First-principles data

orthorhombic Fr2Mn2BrCl5 (space group Amm2, #38)
functional: DD-RSH-CAM
remark: not the ground state
computed band gap: 6.77 eV

cubic Mg3MnO4 (space group Pm-3m, #221)
functional: r²SCAN+rVV10
magnetic moment: 0.00 μB per atom